Q: What does LAK give for Nb5Ta3N8 [Imm2] (ε = +2.4% along [001], all other strain components zero)?
A: The near-Fermi-level density of states (DOS, window half-width ≈ 0.4 eV) is 0.162 states/eV per atom.

Task: estimate the GGA-PBEsol result for Ti3NbO8 [P2/m] (+1% (010) biaxial strain) (remark: doubtful).
Answer: near-Fermi-level density of states (DOS, window half-width ≈ 0.4 eV) 0.311 states/eV per atom

Q: What does GGA-PBE give for Sn6As3I2Cl [C2/m] (under 1.5 GPa)?
A: The near-Fermi-level density of states (DOS, window half-width ≈ 0.4 eV) is 0.151 states/eV per atom.

Q: What does revPBE give for AlHf4N3 [P63/mmc]?
A: The near-Fermi-level density of states (DOS, window half-width ≈ 0.4 eV) is 0.240 states/eV per atom.

Task: estimate the rev-vdW-DF2 result for Sn3Si3C4Ge2 [P3m1] ([1-100] axis strained uniaxially by -4.5%).
Answer: near-Fermi-level density of states (DOS, window half-width ≈ 0.4 eV) 0.149 states/eV per atom, E(ε) − E(0) 16.18 meV/atom and longitudinal stress in uniaxial tension (+) or compression (−) -6.780 GPa

Q: What does GGA-PBE give for Sn3Ge3As8 [R-3m] (under 0.5 GPa)?
A: The near-Fermi-level density of states (DOS, window half-width ≈ 0.4 eV) is 0.580 states/eV per atom.

Task: estimate the GGA-PBEsol result for TaSi5C6 [P3m1] (-1.6% (11-20) biaxial strain).
Answer: near-Fermi-level density of states (DOS, window half-width ≈ 0.4 eV) 0.179 states/eV per atom, E(ε) − E(0) 9.169 meV/atom and mean biaxial stress (tension positive) -8.436 GPa

Task: estimate the GFN1-xTB (tight binding) result for Mo3ReS5Se3 [Pm] (remark: doubtful: it relaxed to a cell whose proportions differ from the given one's by over 8%).
Answer: near-Fermi-level density of states (DOS, window half-width ≈ 0.4 eV) 0.237 states/eV per atom

Task: estimate the GGA-PBEsol result for spinel copper(II) gallate [Fd-3m].
Answer: near-Fermi-level density of states (DOS, window half-width ≈ 0.4 eV) 0.486 states/eV per atom, near-E_F spin polarization -70.14 %, G_Hill 45.92 GPa, modulus of elasticity (Hill average) 127.2 GPa, elastic stiffness c11 214.7 GPa and elastic stiffness c12 168.1 GPa

Q: What does GGA-PBEsol give for gallium (Ga) [R-3m]?
A: The near-Fermi-level density of states (DOS, window half-width ≈ 0.4 eV) is 0.272 states/eV per atom.

Task: estimate the GGA-PBE result for Ni5PtMn6 [P2/m] (-3.6% (010) biaxial strain).
Answer: near-Fermi-level density of states (DOS, window half-width ≈ 0.4 eV) 0.689 states/eV per atom, near-E_F spin polarization -33.08 %, maximum local spin moment 3.604 μB, E(ε) − E(0) 7.772 meV/atom and mean biaxial stress (tension positive) -2.069 GPa

Q: What does optB88-vdW give for Sn2Mo2S7Se [P3m1]?
A: The near-Fermi-level density of states (DOS, window half-width ≈ 0.4 eV) is 0.195 states/eV per atom.